With r2SCAN+rVV10, we obtain for an inhibitor layer of 1,3-diisopropylimidazol-2-ylidene (bound by IiPr → IiPr*) on amorphous Al2O3 surface with an OH density of 7.2 nm⁻² (1.11 nm² cell) (remark: this method missed its lab check on layers' densities and losses; one more molecule would fit; one patch of a glass that a learned potential made; the slab has a lower form) a coverage-dependent reaction energy per added molecule (0 to 0.9 molecules per nm²) of -2.02 eV and a coverage-dependent reaction energy per added molecule (0.9 to 1.8 molecules per nm²) of -0.64 eV. With BEEF-vdW on rev-vdW-DF2 geometries, we obtain for an ordered monolayer of the thiol C11H24S (R-SH → RS* + ½ H2, R = undecyl) on clean Cu(111) single-crystal surface (remark: not checked against measurements; without the metal adatoms that real thiolates bind; a small difference, which magnifies errors) a reaction energy per additional molecule as coverage goes from 3.64 to 4.55 nm⁻² (negative if favourable) of -1.9 eV and a reaction energy per additional molecule as coverage goes from 4.55 to 5.21 nm⁻² (negative if favourable) of 0.1 eV. Calculations on an inhibitor layer of pyrrole (bound by pyrrole → C4H4N* + ½ H2) on clean (110) facet of W (1.48 nm² cell) with RPBE//r2SCAN+rVV10 (remark: r2SCAN+rVV10 missed its lab check on layers' densities and losses; the full layer is unfavourable at 200 °C and 100 Pa) yield a coverage-dependent reaction energy per added molecule (4 to 4.7 molecules per nm²) of 0.67 eV and a coverage-dependent reaction energy per added molecule (4.7 to 5.4 molecules per nm²) of 2.08 eV. Calculations on an inhibitor layer of (dimethylamino)trimethylsilane (bound by SiMe3(NMe2) + H* → SiC3H9* + C2H7N) on methylated a-SiO2 representing SiOCH, with surface densities of 2.8 nm⁻² for Si-CH3 and 1.4 nm⁻² for OH (1.45 nm² cell) with rev-vdW-DF2//r2SCAN+rVV10 (remark: r2SCAN+rVV10 missed its lab check on layers' densities and losses; another form might fill its gaps; one patch of a glass that a learned potential made; the slab may have a lower form) yield a coverage-dependent reaction energy per added molecule (0 to 0.7 molecules per nm²) of -0.94 eV and a coverage-dependent reaction energy per added molecule (0.7 to 1.4 molecules per nm²) of 0.30 eV.